Computed values

[DFT-PBEsol] (0 1 0) double perovskite OsFeCa₂O₆ surface, 5.5 Å thick film (remark: doubtful): net magnetic moment μ = 0.20 Bohr magnetons per atom
[DFT-r2SCAN] VCo2 (space group C2/m) (remark: doubtful): lattice constant a = 4.405 angstrom, unit-cell edge length b = 7.576 angstrom, c lattice constant = 2.502 angstrom, density = 8.159 g/cm³, average nearest-neighbour interatomic distance = 2.494 angstrom, mean separation ⟨d⟩ between cobalt and its 12 closest neighbors = 2.528 angstrom
[rMS-RPBEl] MgCu2SiSe4 (space group Pmn21), In substituting for Si, 1 in 4: calculated largest Eg near the Fermi energy = 1.177 eV, calculated energy of the lowest unoccupied state relative to the highest occupied state = 0.000 eV
[DFT-HSE06] PdCrP, slab cut parallel to the (101̄0) plane, thickness ≈ 11 Å: net magnetic moment μ = 1.09 Bohr magnetons per atom
[HSE12s] GeTe2 (space group C2/c), (001) surface, 20.1 Å film: calculated bandgap = 0.77 eV; vs lab value: GeTe2 (phase not stated): optical gap = 0.81 eV (film, annealed at 160 °C, partly crystallised, Tauc plot)
[DFT-HSE06] SrCu4Ga4 (space group I4/m), (101) surface, 7.9 Å film (remark: doubtful: it includes the strain energy of another functional's geometry): γ_surf = 1.00 J/m2
[DFT-PBEsol] Hf4Sb2AsP, (11-20) film, about 8 Å thick, with B for the outermost P: work function φ = 4.18 eV
[DFT (LDA)] Ni₃Rh, slab cut parallel to the (100) plane, ~8 Å thick ({0001} of the parent hexagonal lattice): DOS within ~0.2 eV of EF = 1.720 states/eV per atom, DOS spin polarization near EF = -46.30 %, largest atomic spin magnetic moment = 0.780 μ_B
[SOGGA] (112̄0) hexagonal Sn₂Cu₂Pd surface (space group P6̄m2, no. 187), 8.8 Å thick film (remark: doubtful: it includes the strain energy of another functional's geometry): γ_surf = 0.95 J/m2
[r2SCAN+D3(BJ)-ATM] (1 1 0) tetragonal AuY₂Mg surface (space group P4/mmm, no. 123), 7.8 Å thick film: DOS within ~0.2 eV of EF = 0.929 states/eV per atom
[DFT-HSE06] trigonal AlGa₂InP₄ (space group P3m1, no. 156), substitutional Sn on the In site (Sn_In), 1-in-4 replacement: calculated largest Eg near the Fermi energy = 1.591 eV, calculated energy of the lowest unoccupied state relative to the highest occupied state = 0.000 eV
[PET-OMat-S (machine-learned potential)] trigonal MoSeTe (space group P3̄m1, no. 164), neutral Se vacancy defect (Vac_Se) (site 2 of 2), 36-atom simulation cell, with respect to the elemental phases (remark: doubtful: it includes the strain energy of another functional's geometry): energy of formation = 3.01 eV
[MACE-MPA-0 (machine-learned potential)] monoclinic Zn₂SrRb₂SeS₃ (space group Cm, no. 8): ΔEf = -1.23 eV per atom
[OFR2] chalcostibite CuSbS2 (space group Pnma), W substituting for Cu, 1 in 8 (remark: doubtful: it includes the strain energy of another functional's geometry): substitution energy E_sub = 2.17 eV
[BEEF-vdW] kusachiite (CuBi₂O₄), substitutional Zn on the Bi site (Zn_Bi), 1-in-8 replacement (remark: not the ground state; doubtful: the moment doesn't fit the electron count, so bands are partly filled on this k-mesh): total spin moment per cell = 2.382 μ_B, largest atomic spin magnetic moment = 0.525 μ_B
[DFT-PBEsol] Hf4VC5 (space group I4/mmm), (110) surface, 9.1 Å film: calculated bandgap = 0.00 eV